DFT results

1. W2SSe2Te [P3m1], P3m1 order with 13% unlike pairs: SevenNet-l3i5+D3(BJ) (machine-learned potential) (remark: doubtful: a label or description may not fit the structure that was computed) relative energy vs. the P3m1 ordering with 22% heteroatomic pairs 4.858 meV atom⁻¹